Calculated properties

mBEEF predicts that a neutral missing Ge atom (VGe) in Ge2Ir (space group Fm-3m, no. 225) (24-atom cell) has a density of states within about 0.4 eV of the Fermi level of 0.484 states/eV per atom. r²SCAN+SOC predicts that Ti2TaSn (space group P42/mmc) has a density of states within about 0.4 eV of the Fermi level of 1.314 states/eV per atom.